Simulation summary

| Formula | Space group | Functional | Result |
|---|---|---|---|
| hexagonal Y10NiAl3 | P63/mmc | r²SCAN | bulk modulus B 54.1 GPa |
| trigonal NiPtGeO6 | P-31c | r²SCAN+U | on-site magnetic moment m_Ni 1.78 Bohr magnetons; on-site magnetic moment m_Pt 0.34 Bohr magnetons; on-site magnetic moment m_O 0.27 Bohr magnetons |